DFT results

hexagonal Au₂HgGa₂ (No. 194), gap: HSE06 / an index that was given by hand (remark: with an index that was given by hand) / mask-induced best-focus difference between two pitches 13.3 nm / absorber thickness for OD = 3 at λ = 193 nm 77 nm / image contrast of the mask's dense lines 94.6 % / real part of the film's complex refractive index at 193 nm 1.02 / optical constant k of the film at 193 nm 1.47